First-principles data

We ran r2SCAN+rVV10 on a free-standing (-101) film of 8 cation layers cut from monoclinic (P21/c) HfO2 (with 4 H2O taken up on each face per 35 Å² cell) (remark: not checked against measurements) and found that its mean cation Bader charge in cation layer 1 (counted from the surface, mean of both faces) is 2.65 e, its mean cation Bader charge in cation layer 2 (counted from the surface, mean of both faces) is 2.65 e, its mean cation Bader charge in cation layer 3 (counted from the surface, mean of both faces) is 2.65 e and its mean cation Bader charge in cation layer 4 (counted from the surface, mean of both faces) is 2.65 e.